Computed values

Q: What does DFT-r2SCAN give for monoclinic Au2CoLa4 (C2/m, no. 12)?
A: The modulus of the gold nuclear quadrupole coupling e²Qq/h is 160 MHz and the maximum gold nuclear quadrupole resonance (NQR) frequency is 82.8 MHz.

Q: What does r²SCAN with HSE06 band edges give for Nb on Hf's site in cotunnite HfO2 (Pnma) (remark: further charges may be stable)?
A: The classical activation energy for non-radiative capture of a hole by the defect with charge 0 is 2.23 eV.

Task: estimate the DFT-r2SCAN result for monoclinic Ga3Au3Pd (C2/m, no. 12).
Answer: η_Q(Pd) 0.12

Task: estimate the DFT-r2SCAN result for W3Ni deposited on amorphous SiO2 (remark: a learned potential made the glass).
Answer: unrelaxed W_ad 1.340 J m-2

Task: estimate the DFT-HSE06 result for a H_i center in monoclinic CdCu2GeTeSe3 (Cm, no. 8).
Answer: (+1/−1) CTL above the VBM 0.63 eV and (+1/−1) CTL below the CBM 0.17 eV

Q: What does r²SCAN+U shifted to the HSE06 gap give for Ba2Ti2F11 (P3221)?
A: The ideal solar cell efficiency η (thickness L = 0.5 μm, direct absorption) is 1.3 %.

Task: estimate the r²SCAN + SOC result for ScCo2B2C (I4/mmm).
Answer: magnetocrystalline anisotropy constant 0.23 MJ/m³ and magnetic anisotropy energy (MAE) 0.043 meV per magnetic atom

Task: estimate the r²SCAN + SOC result for monoclinic Ag2CoSc8 (C2/m, no. 12).
Answer: magnetocrystalline anisotropy constant 0.025 MJ/m³ and magnetic anisotropy energy (MAE) 0.036 meV per magnetic atom